Relaxed structures from a DFT study of the etch step (*C)2Si(OH)2 + H2O(g) → (*C)Si(OH)3 + *CH (H2O breaking the Si-C back bond; once the site has reacted with 1 H2O) on 4H-SiC(0001), with one H on each top Si atom

They can include metastable forms, forms that only their symmetry keeps from distorting, and reference structures, such as a clean host or a free molecule. Many lattices were held, and may come from another functional. Learned potentials proposed many of the starting structures, and made any amorphous part.

A slab (48 C, 28 H, 3 O and 48 Si atoms), relaxed in r2SCAN+rVV10 with the first 36 atoms held:
127
Lattice="10.6518 0 0 -5.3259 9.2248 0 0 0 27.5" pbc="T T F"
H 0 0 6
H 5.326 0 6
H 2.663 1.537 6
H 7.989 1.537 6
H 0 3.075 6
H 5.326 3.075 6
H -2.663 4.612 6
H 2.663 4.612 6
H 0 6.15 6
H 5.326 6.15 6
H -2.663 7.687 6
H 2.663 7.687 6
C 0 0 7.098
C 5.326 0 7.098
C 2.663 1.537 7.098
C 7.989 1.537 7.098
C 0 3.075 7.098
C 5.326 3.075 7.098
C -2.663 4.612 7.098
C 2.663 4.612 7.098
C 0 6.15 7.098
C 5.326 6.15 7.098
C -2.663 7.687 7.098
C 2.663 7.687 7.098
Si 3.551 0 7.729
Si 8.877 0 7.729
Si 0.888 1.537 7.729
Si 6.214 1.537 7.729
Si -1.775 3.075 7.729
Si 3.551 3.075 7.729
Si 0.888 4.612 7.729
Si 6.213 4.612 7.729
Si -1.775 6.15 7.729
Si 3.551 6.15 7.729
Si -4.438 7.687 7.729
Si 0.888 7.687 7.729
C 3.553 0.005 9.598
C 8.872 0.003 9.617
C 0.887 1.542 9.618
C 6.217 1.535 9.62
C -1.777 3.078 9.627
C 3.563 3.077 9.618
C 0.888 4.608 9.62
C 6.218 4.611 9.622
C -1.777 6.145 9.621
C 3.546 6.15 9.599
C -4.44 7.689 9.607
C 0.88 7.678 9.617
Si -0.002 0.002 10.239
Si 2.67 1.539 10.232
Si 2.669 4.613 10.237
Si 5.315 6.15 10.223
Si -2.658 7.697 10.222
Si 2.659 7.682 10.232
Si -0.004 9.22 10.236
Si 7.988 1.543 10.261
Si -0.004 3.078 10.26
Si 5.341 3.073 10.261
Si -2.662 4.611 10.273
Si -0.006 6.136 10.259
C 0 -0.001 12.116
C 2.677 1.541 12.105
C 2.676 4.613 12.113
C 5.302 6.154 12.086
C -2.655 7.711 12.085
C 2.655 7.676 12.103
C -0.008 9.215 12.112
C 7.99 1.544 12.156
C -0.006 3.077 12.156
C 5.354 3.07 12.161
C -2.673 4.629 12.186
C -0.01 6.125 12.157
Si 1.781 0.012 12.735
Si 1.795 3.074 12.731
Si -3.586 6.213 12.691
Si 4.426 7.688 12.737
Si 1.766 9.207 12.729
Si 4.45 1.531 12.758
Si 9.77 1.525 12.779
Si -0.908 4.598 12.849
Si 4.452 4.61 12.758
Si 1.775 6.137 12.756
Si -0.892 7.676 12.758
Si 7.127 3.083 12.856
C -3.654 6.335 14.532
C 1.788 0.024 14.616
C 1.844 3.06 14.594
C 1.78 6.114 14.645
C 4.413 7.689 14.622
C 1.754 9.156 14.584
C -0.868 1.503 14.679
C 4.468 1.516 14.65
C 4.473 4.598 14.654
H 7.528 5.408 14.685
C -0.892 7.651 14.652
C 7.154 3.013 14.817
C -0.863 4.543 14.803
Si 2.694 1.53 15.239
Si 2.689 4.591 15.245
Si 2.65 7.657 15.237
Si 0.011 9.188 15.247
Si 7.995 1.377 15.3
Si 0.123 2.998 15.271
Si 5.34 3.054 15.31
Si 0.012 6.131 15.31
Si 5.297 6.173 15.258
Si -2.666 7.73 15.262
Si -5.304 9.192 15.253
Si -2.372 4.119 15.875
H 7.909 1.038 16.735
H 2.669 1.545 16.73
H 0.421 2.939 16.729
H 2.67 4.565 16.737
H 5.247 6.215 16.74
H 2.641 7.676 16.727
H -2.683 7.83 16.739
H -5.278 9.156 16.742
H 0.047 9.191 16.737
H 5.234 3.054 16.802
O -2.978 5.31 16.825
H 0.073 6.21 16.798
O 8.751 3.093 17.111
H -1.127 3.37 17.613
H 7.509 5.012 17.747
H 7.254 3.255 18.767
O 7.057 4.099 19.197
H 6.102 4.109 19.32

A slab (48 C, 28 H, 3 O and 48 Si atoms), relaxed in r2SCAN+rVV10 with the first 36 atoms held:
127
Lattice="10.6518 0 0 -5.3259 9.2248 0 0 0 27.5" pbc="T T F"
H 0 0 6
H 5.326 0 6
H 2.663 1.537 6
H 7.989 1.537 6
H 0 3.075 6
H 5.326 3.075 6
H -2.663 4.612 6
H 2.663 4.612 6
H 0 6.15 6
H 5.326 6.15 6
H -2.663 7.687 6
H 2.663 7.687 6
C 0 0 7.098
C 5.326 0 7.098
C 2.663 1.537 7.098
C 7.989 1.537 7.098
C 0 3.075 7.098
C 5.326 3.075 7.098
C -2.663 4.612 7.098
C 2.663 4.612 7.098
C 0 6.15 7.098
C 5.326 6.15 7.098
C -2.663 7.687 7.098
C 2.663 7.687 7.098
Si 3.551 0 7.729
Si 8.877 0 7.729
Si 0.888 1.537 7.729
Si 6.214 1.537 7.729
Si -1.775 3.075 7.729
Si 3.551 3.075 7.729
Si 0.888 4.612 7.729
Si 6.213 4.612 7.729
Si -1.775 6.15 7.729
Si 3.551 6.15 7.729
Si -4.438 7.687 7.729
Si 0.888 7.687 7.729
C 3.553 0.005 9.599
C 8.872 0.003 9.618
C 0.887 1.543 9.618
C 6.216 1.535 9.621
C -1.777 3.078 9.627
C 3.563 3.077 9.619
C 0.889 4.609 9.62
C 6.219 4.612 9.622
C -1.777 6.145 9.622
C 3.545 6.15 9.599
C -4.439 7.689 9.607
C 0.88 7.678 9.619
Si -0.001 0.002 10.237
Si 2.67 1.54 10.232
Si 2.669 4.614 10.237
Si 5.315 6.151 10.222
Si -2.658 7.697 10.223
Si 2.658 7.682 10.232
Si -0.005 9.22 10.237
Si 7.987 1.544 10.259
Si -0.004 3.079 10.259
Si 5.341 3.074 10.261
Si -2.662 4.612 10.273
Si -0.006 6.136 10.261
C 0.001 -0.001 12.114
C 2.677 1.541 12.104
C 2.676 4.615 12.113
C 5.3 6.155 12.085
C -2.655 7.712 12.085
C 2.653 7.676 12.105
C -0.009 9.214 12.114
C 7.988 1.546 12.156
C -0.005 3.08 12.152
C 5.354 3.072 12.162
C -2.672 4.631 12.186
C -0.011 6.124 12.162
Si 1.782 0.012 12.736
Si 1.797 3.075 12.73
Si -3.587 6.213 12.692
Si 4.425 7.688 12.736
Si 1.764 9.206 12.727
Si -0.879 1.528 12.767
Si 4.45 1.532 12.76
Si 4.451 4.611 12.76
Si 1.774 6.137 12.76
Si -0.894 7.674 12.762
Si 7.126 3.09 12.854
Si -0.909 4.596 12.856
C -3.658 6.334 14.53
C 1.787 0.025 14.617
C 4.469 1.516 14.65
C 1.851 3.06 14.591
C 4.412 7.689 14.62
C 1.75 9.152 14.59
C -0.868 1.507 14.663
C 4.473 4.599 14.655
H 7.525 5.41 14.693
C 1.778 6.114 14.651
C -0.895 7.649 14.658
C 7.156 3.021 14.821
C -0.861 4.533 14.813
Si 7.991 1.385 15.239
Si 2.697 1.531 15.242
Si 2.652 7.654 15.241
Si -5.307 9.194 15.245
Si 0.135 2.998 15.271
Si 5.338 3.056 15.322
Si 2.692 4.59 15.252
Si 0.008 6.124 15.319
Si 5.297 6.174 15.262
Si -2.672 7.725 15.265
Si 0.003 9.188 15.253
Si -2.36 4.103 15.919
H 7.978 1.09 16.703
H 2.676 1.547 16.731
H 0.388 2.873 16.725
H 2.666 4.561 16.742
H 5.241 6.225 16.742
H 2.647 7.686 16.731
H -2.69 7.837 16.742
H 0.048 9.199 16.743
H 5.355 9.173 16.737
H 5.231 3.052 16.807
O -2.982 5.329 16.802
H 0.07 6.213 16.806
H 8.969 2.31 17.272
O -1.865 3.254 17.271
H -2.869 5.246 17.777
H -1.994 4.123 19.025
O -2.438 4.89 19.422
H -1.732 5.446 19.765

A slab (48 C, 28 H, 3 O and 48 Si atoms), relaxed in r2SCAN+rVV10 with the first 36 atoms held:
127
Lattice="10.6518 0 0 -5.3259 9.2248 0 0 0 27.5" pbc="T T F"
H 0 0 6
H 5.326 0 6
H 2.663 1.537 6
H 7.989 1.537 6
H 0 3.075 6
H 5.326 3.075 6
H -2.663 4.612 6
H 2.663 4.612 6
H 0 6.15 6
H 5.326 6.15 6
H -2.663 7.687 6
H 2.663 7.687 6
C 0 0 7.098
C 5.326 0 7.098
C 2.663 1.537 7.098
C 7.989 1.537 7.098
C 0 3.075 7.098
C 5.326 3.075 7.098
C -2.663 4.612 7.098
C 2.663 4.612 7.098
C 0 6.15 7.098
C 5.326 6.15 7.098
C -2.663 7.687 7.098
C 2.663 7.687 7.098
Si 3.551 0 7.729
Si 8.877 0 7.729
Si 0.888 1.537 7.729
Si 6.214 1.537 7.729
Si -1.775 3.075 7.729
Si 3.551 3.075 7.729
Si 0.888 4.612 7.729
Si 6.213 4.612 7.729
Si -1.775 6.15 7.729
Si 3.551 6.15 7.729
Si -4.438 7.687 7.729
Si 0.888 7.687 7.729
C 3.552 0.004 9.599
C 8.873 0.004 9.618
C 0.887 1.543 9.618
C 6.218 1.535 9.62
C -1.777 3.078 9.626
C 3.562 3.077 9.617
C 0.888 4.608 9.619
C 6.219 4.612 9.622
C -1.777 6.145 9.622
C 3.547 6.15 9.6
C -4.44 7.69 9.609
C 0.881 7.679 9.617
Si -0.002 0.004 10.239
Si 2.669 1.539 10.232
Si 2.668 4.613 10.235
Si 5.317 6.151 10.224
Si -2.659 7.696 10.223
Si 2.659 7.683 10.231
Si -0.004 9.221 10.235
Si 7.99 1.544 10.262
Si -0.005 3.077 10.261
Si 5.341 3.073 10.259
Si -2.662 4.61 10.273
Si -0.005 6.137 10.257
C -0.001 0.002 12.118
C 2.675 1.54 12.103
C 2.674 4.613 12.11
C 5.304 6.155 12.092
C -2.656 7.708 12.09
C 2.655 7.678 12.103
C -0.007 9.217 12.109
C 7.991 1.545 12.157
C -0.007 3.077 12.155
C 5.354 3.071 12.157
C -2.67 4.626 12.187
C -0.009 6.127 12.153
Si 1.779 0.014 12.733
Si 1.791 3.074 12.733
Si -3.58 6.203 12.694
Si 4.425 7.692 12.733
Si 1.767 9.21 12.73
Si -0.881 1.528 12.79
Si 4.449 1.533 12.755
Si 4.447 4.607 12.751
Si 1.775 6.138 12.753
Si -0.888 7.677 12.751
Si 7.125 3.081 12.857
Si -0.902 4.597 12.852
C -3.649 6.324 14.549
C 1.785 0.029 14.618
C 4.465 1.518 14.644
C 1.834 3.061 14.589
C 4.464 4.596 14.645
C 1.778 6.116 14.642
C -0.889 7.657 14.645
C 4.409 7.693 14.622
C 1.754 9.161 14.584
C -0.869 1.504 14.692
H -3.108 5.403 14.716
C 7.147 3.017 14.813
C -0.861 4.549 14.796
Si 2.693 1.542 15.238
Si 2.679 4.587 15.243
Si 5.276 6.171 15.217
Si -2.658 7.744 15.228
Si 2.642 7.661 15.237
Si 0.012 9.197 15.245
Si 7.992 1.381 15.327
Si 0.117 3.001 15.328
Si 5.336 3.053 15.315
Si 0.01 6.13 15.3
Si -5.308 9.197 15.261
Si -2.362 4.094 15.879
H 2.681 1.546 16.727
H 2.668 4.57 16.735
H 5.303 6.199 16.714
H 2.639 7.672 16.727
H -2.692 7.771 16.719
H -5.272 9.136 16.749
H 0.037 9.198 16.735
H 7.875 1.015 16.751
H 0.512 2.942 16.753
H 5.219 3.061 16.799
H 0.069 6.225 16.789
H 7.142 5.881 16.865
O 8.88 3.033 16.976
O -2.893 5.163 17.026
H -1.433 3.412 17.825
H -1.696 5.118 18.699
H -0.217 4.876 19.045
O -1.091 4.476 19.104

A slab (48 C, 28 H, 3 O and 48 Si atoms), relaxed in r2SCAN+rVV10 with the first 36 atoms held:
127
Lattice="10.6518 0 0 -5.3259 9.2248 0 0 0 27.5" pbc="T T F"
H 0 0 6
H 5.326 0 6
H 2.663 1.537 6
H 7.989 1.537 6
H 0 3.075 6
H 5.326 3.075 6
H -2.663 4.612 6
H 2.663 4.612 6
H 0 6.15 6
H 5.326 6.15 6
H -2.663 7.687 6
H 2.663 7.687 6
C 0 0 7.098
C 5.326 0 7.098
C 2.663 1.537 7.098
C 7.989 1.537 7.098
C 0 3.075 7.098
C 5.326 3.075 7.098
C -2.663 4.612 7.098
C 2.663 4.612 7.098
C 0 6.15 7.098
C 5.326 6.15 7.098
C -2.663 7.687 7.098
C 2.663 7.687 7.098
Si 3.551 0 7.729
Si 8.877 0 7.729
Si 0.888 1.537 7.729
Si 6.214 1.537 7.729
Si -1.775 3.075 7.729
Si 3.551 3.075 7.729
Si 0.888 4.612 7.729
Si 6.213 4.612 7.729
Si -1.775 6.15 7.729
Si 3.551 6.15 7.729
Si -4.438 7.687 7.729
Si 0.888 7.687 7.729
C 3.553 0.005 9.599
C 8.873 0.003 9.618
C 0.887 1.543 9.618
C 6.216 1.535 9.62
C -1.777 3.078 9.626
C 3.563 3.077 9.618
C 0.889 4.609 9.62
C 6.218 4.612 9.622
C -1.777 6.145 9.622
C 3.546 6.15 9.599
C -4.439 7.689 9.607
C 0.88 7.678 9.618
Si -0.001 0.002 10.237
Si 2.67 1.539 10.233
Si 2.669 4.614 10.237
Si 5.315 6.15 10.222
Si -2.657 7.697 10.222
Si 2.658 7.682 10.232
Si -0.005 9.22 10.237
Si 7.988 1.543 10.259
Si -0.004 3.08 10.26
Si 5.341 3.073 10.261
Si -2.662 4.611 10.273
Si -0.006 6.136 10.261
C 0.001 -0.001 12.115
C 2.677 1.541 12.105
C 2.677 4.614 12.114
C 5.301 6.155 12.085
C -2.654 7.712 12.085
C 2.654 7.676 12.104
C -0.009 9.215 12.113
C 7.988 1.544 12.153
C -0.006 3.08 12.155
C 5.354 3.071 12.16
C -2.673 4.63 12.185
C -0.011 6.124 12.161
Si 1.782 0.012 12.736
Si 1.796 3.075 12.731
Si -3.586 6.213 12.691
Si 4.425 7.688 12.735
Si 1.765 9.206 12.728
Si -0.881 1.528 12.769
Si 4.45 1.532 12.76
Si 4.452 4.611 12.759
Si 1.773 6.136 12.76
Si -0.893 7.675 12.76
Si 7.126 3.086 12.854
Si -0.912 4.597 12.858
C -3.653 6.335 14.529
C 1.787 0.026 14.62
C 1.849 3.061 14.593
C 1.777 6.112 14.65
C 4.412 7.689 14.62
C 1.751 9.149 14.589
C -0.869 1.507 14.664
C 4.468 1.516 14.65
C 4.476 4.599 14.655
H -3.118 5.415 14.695
C -0.894 7.65 14.655
C 7.156 3.01 14.809
C -0.869 4.537 14.817
Si 2.697 1.532 15.242
Si 2.693 4.591 15.25
Si 2.651 7.652 15.239
Si -5.308 9.195 15.243
Si 7.989 1.381 15.254
Si 0.131 3 15.269
Si 5.344 3.054 15.316
Si 0.007 6.126 15.321
Si 5.301 6.173 15.255
Si -2.669 7.726 15.26
Si 0.005 9.188 15.252
Si 8.287 4.08 15.923
H 7.972 1.094 16.712
H 2.676 1.548 16.732
H 0.388 2.876 16.725
H 2.674 4.563 16.741
H 5.224 6.234 16.738
H 2.65 7.679 16.73
H -2.686 7.809 16.74
H -5.298 9.175 16.736
H 0.045 9.197 16.742
H 5.238 3.056 16.803
O 7.581 5.269 16.8
H 0.069 6.221 16.806
H 9.16 2.385 17.308
O -1.877 3.261 17.272
H 7.449 5.046 17.745
H 5.688 5.219 19.052
O 6.569 4.92 19.302
H 6.854 5.53 19.989

A slab (48 C, 28 H, 3 O and 48 Si atoms), relaxed in r2SCAN+rVV10 with the first 36 atoms held:
127
Lattice="10.6518 0 0 -5.3259 9.2248 0 0 0 27.5" pbc="T T F"
H 0 0 6
H 5.326 0 6
H 2.663 1.537 6
H 7.989 1.537 6
H 0 3.075 6
H 5.326 3.075 6
H -2.663 4.612 6
H 2.663 4.612 6
H 0 6.15 6
H 5.326 6.15 6
H -2.663 7.687 6
H 2.663 7.687 6
C 0 0 7.098
C 5.326 0 7.098
C 2.663 1.537 7.098
C 7.989 1.537 7.098
C 0 3.075 7.098
C 5.326 3.075 7.098
C -2.663 4.612 7.098
C 2.663 4.612 7.098
C 0 6.15 7.098
C 5.326 6.15 7.098
C -2.663 7.687 7.098
C 2.663 7.687 7.098
Si 3.551 0 7.729
Si 8.877 0 7.729
Si 0.888 1.537 7.729
Si 6.214 1.537 7.729
Si -1.775 3.075 7.729
Si 3.551 3.075 7.729
Si 0.888 4.612 7.729
Si 6.213 4.612 7.729
Si -1.775 6.15 7.729
Si 3.551 6.15 7.729
Si -4.438 7.687 7.729
Si 0.888 7.687 7.729
C 3.553 0.005 9.598
C 8.873 0.003 9.618
C 0.887 1.543 9.618
C 6.217 1.535 9.62
C -1.777 3.078 9.627
C 3.563 3.077 9.618
C 0.888 4.608 9.62
C 6.218 4.612 9.622
C -1.777 6.145 9.622
C 3.546 6.15 9.599
C -4.439 7.689 9.607
C 0.88 7.679 9.618
Si -0.001 0.002 10.238
Si 2.67 1.539 10.232
Si 2.669 4.614 10.236
Si 5.315 6.151 10.223
Si -2.658 7.697 10.222
Si 2.659 7.683 10.232
Si -0.005 9.221 10.236
Si 7.989 1.543 10.26
Si -0.005 3.078 10.26
Si 5.342 3.073 10.261
Si -2.663 4.611 10.273
Si -0.006 6.137 10.259
C 0 0 12.116
C 2.677 1.541 12.104
C 2.676 4.614 12.113
C 5.301 6.155 12.086
C -2.654 7.712 12.085
C 2.655 7.677 12.103
C -0.009 9.215 12.112
C 7.99 1.544 12.155
C -0.006 3.078 12.156
C 5.355 3.071 12.161
C -2.673 4.629 12.186
C -0.01 6.126 12.157
Si 1.781 0.012 12.735
Si 1.795 3.075 12.73
Si -3.586 6.213 12.691
Si 4.425 7.689 12.737
Si 1.766 9.207 12.729
Si 4.45 1.532 12.758
Si 9.77 1.525 12.779
Si -0.908 4.599 12.849
Si 4.452 4.61 12.758
Si 1.775 6.138 12.756
Si -0.892 7.676 12.758
Si 7.127 3.084 12.856
C -3.654 6.335 14.533
C 1.787 0.025 14.616
C 4.467 1.517 14.65
C 1.844 3.061 14.592
C 1.779 6.114 14.645
C 4.413 7.689 14.622
C 1.753 9.156 14.585
C 9.783 1.503 14.678
C 4.473 4.598 14.653
H -3.119 5.41 14.684
C -0.893 7.652 14.653
C 7.154 3.013 14.817
C -0.864 4.544 14.804
Si 2.694 1.532 15.238
Si 2.689 4.591 15.246
Si 2.65 7.658 15.238
Si 0.01 9.189 15.247
Si 7.994 1.378 15.297
Si 0.123 2.998 15.272
Si 5.339 3.055 15.311
Si 0.012 6.131 15.31
Si 5.297 6.173 15.258
Si -2.667 7.731 15.262
Si -5.305 9.193 15.253
Si -2.374 4.12 15.874
H 7.907 1.047 16.735
H 2.668 1.546 16.728
H 0.426 2.933 16.728
H 2.668 4.564 16.738
H 5.243 6.216 16.74
H 2.642 7.678 16.728
H -2.683 7.827 16.74
H -5.28 9.154 16.743
H 0.045 9.194 16.738
H 5.231 3.056 16.801
O -2.986 5.304 16.83
H 0.072 6.21 16.798
O 8.761 3.096 17.111
H -1.134 3.401 17.622
H 7.493 5.004 17.749
H 7.345 3.23 18.732
O 7.11 4.044 19.201
H 6.17 3.97 19.394

A slab (48 C, 28 H, 3 O and 48 Si atoms), relaxed in r2SCAN+rVV10 with the first 36 atoms held:
127
Lattice="10.6518 0 0 -5.3259 9.2248 0 0 0 27.5" pbc="T T F"
H 0 0 6
H 5.326 0 6
H 2.663 1.537 6
H 7.989 1.537 6
H 0 3.075 6
H 5.326 3.075 6
H -2.663 4.612 6
H 2.663 4.612 6
H 0 6.15 6
H 5.326 6.15 6
H -2.663 7.687 6
H 2.663 7.687 6
C 0 0 7.098
C 5.326 0 7.098
C 2.663 1.537 7.098
C 7.989 1.537 7.098
C 0 3.075 7.098
C 5.326 3.075 7.098
C -2.663 4.612 7.098
C 2.663 4.612 7.098
C 0 6.15 7.098
C 5.326 6.15 7.098
C -2.663 7.687 7.098
C 2.663 7.687 7.098
Si 3.551 0 7.729
Si 8.877 0 7.729
Si 0.888 1.537 7.729
Si 6.214 1.537 7.729
Si -1.775 3.075 7.729
Si 3.551 3.075 7.729
Si 0.888 4.612 7.729
Si 6.213 4.612 7.729
Si -1.775 6.15 7.729
Si 3.551 6.15 7.729
Si -4.438 7.687 7.729
Si 0.888 7.687 7.729
C 3.549 0.001 9.603
C 8.875 0 9.605
C 0.882 1.55 9.623
C 6.214 1.534 9.609
C -1.776 3.08 9.628
C 3.556 3.077 9.606
C 0.888 4.612 9.624
C 6.224 4.613 9.626
C -1.776 6.145 9.628
C 3.554 6.148 9.604
C -4.438 7.69 9.608
C 0.881 7.675 9.623
Si -0.003 0.004 10.233
Si 2.666 1.542 10.228
Si 7.989 1.535 10.238
Si 5.33 3.074 10.239
Si 2.671 4.612 10.234
Si 5.328 6.152 10.236
Si -2.662 7.691 10.235
Si 2.665 7.683 10.227
Si -0.004 9.221 10.232
Si -0.008 3.091 10.272
Si -2.655 4.612 10.285
Si -0.009 6.134 10.272
C -0.002 0.006 12.105
C 2.67 1.545 12.096
C 7.989 1.529 12.11
C 5.33 3.071 12.115
C 2.678 4.613 12.108
C 5.326 6.155 12.109
C -2.662 7.698 12.104
C 2.668 7.679 12.095
C -0.005 9.22 12.104
C -0.011 3.097 12.189
C 7.984 4.614 12.215
C -0.012 6.127 12.188
Si 1.776 0.017 12.725
Si 4.443 1.535 12.74
Si 1.797 3.078 12.742
Si 1.795 6.146 12.741
Si 4.442 7.691 12.737
Si 1.773 9.207 12.72
Si 9.759 1.53 12.758
Si 7.092 3.045 12.78
Si 4.454 4.613 12.752
Si -3.564 6.186 12.766
Si -0.895 7.694 12.757
Si -0.918 4.611 12.92
C 1.782 0.05 14.59
C -0.882 1.527 14.638
C 4.458 1.522 14.626
C 1.856 3.07 14.61
C 4.474 4.613 14.645
C 1.849 6.154 14.61
C -3.598 6.301 14.632
C -0.885 7.695 14.639
C 4.455 7.701 14.622
C 1.778 9.173 14.583
C 7.061 2.929 14.659
H 7.624 3.781 15.028
H -3.039 5.445 14.988
C -0.75 4.607 15.058
Si 2.702 1.533 15.233
Si 2.699 4.613 15.24
Si 2.698 7.69 15.225
Si -5.299 9.223 15.233
Si 0.027 9.223 15.235
Si 7.995 1.436 15.267
Si 0.138 2.965 15.283
Si 5.318 3.054 15.28
Si 5.321 6.172 15.27
Si 0.125 6.251 15.272
Si -2.66 7.778 15.274
H 5.381 0.015 16.725
H 7.969 1.103 16.709
H 2.691 1.534 16.722
H 0.305 2.661 16.727
H 2.662 4.617 16.734
H 0.291 6.589 16.716
H 2.686 7.691 16.716
H -2.674 8.083 16.722
H -5.281 9.206 16.724
H 5.267 3.057 16.768
H 5.275 6.175 16.759
Si -1.402 4.573 16.883
O -2.429 5.814 17.115
O 8.412 3.247 17.324
H 8.899 2.588 17.826
O -0.223 4.612 18.025
H 0.434 5.311 17.977
H -2.576 6.08 18.027
